r2SCAN+U+rVV10 predicts that Tl2MnF5·H2O (Cmcm) has an atomic volume of 13.8 Å³ per atom.
HSE06 predicts that Cu₃Zn₂In₃S₈ (P4̄) has a calculated band gap Eg of 1.55 eV.
r2SCAN+rVV10 predicts that U2ScSb3As2 (I4/mmm) has a calculated density of 8.69 g/cm3, a decomposition energy (negative if stable) of 41 meV per atom, an atomization energy per atom of 4.69 eV atom⁻¹ and a density of states at the Fermi level of 0.28 per eV per atom.
r2SCAN predicts that BeGeV₂O₈ (P4̄) has an E_f of -2.35 eV atom⁻¹.
r2SCAN+U gives CoCO3 (R-3c) a mean altermagnetic spin-splitting energy ⟨ΔE⟩ of 0.050 eV and an energy of the lowest non-altermagnetic order relative to the lowest altermagnetic order of 2.6 meV per magnetic atom.
HSE06 predicts that Tl4ZrO4 (P42/m) has a calculated band gap Eg of 2.11 eV.
PBE predicts that cubic SrTiO₃ (Pm3̄m) has an E_f of -3.14 eV atom⁻¹. When it is measured, the formation enthalpy is -1680.7 kJ/mol, or -3.4839 eV/atom (298 K).
HSEsol gives ZnSiP2 (Pna21) an E_f of -0.38 eV atom⁻¹. Experimentally, ZnSiP2 (I-42d) has a formation enthalpy of -123.9 kJ/mol.